DFT results

With GGA-PBEsol, we obtain for H at the Σ19 (116)[1-10] symmetric tilt grain boundary in bcc Mo (0.61 nm² per solute atom) (remark: only its sign in r2SCAN was checked against measurements) a Rice-Wang ΔW_sep per solute, most favorable free-surface site on either side of the fracture (< 0 embrittling) of -0.27 eV.